{"formula": "bare, unpassivated (100) TiN", "case": "W atom (in Cl4W; bonded to 4 Cl, and to N and Ti of the surface) of reacted WCl6 (split into Cl4W (on N and Ti) and 2 × Cl (on Ti)), adsorbate coverage of 0.86 per nm²", "xc": "r2SCAN+rVV10", "remark": "other products may be lower", "length of the shortest tungsten–chlorine bond [Å]": 2.37, "maximum bond distance r_max(W–Cl) [Å]": 2.42, "d(W–N_surf) [Å]": 1.99, "d(W–Ti_surf) [Å]": 2.70, "height along the surface normal, measured from the adsorbate-free slab's topmost heavy atom [Å]": 1.9}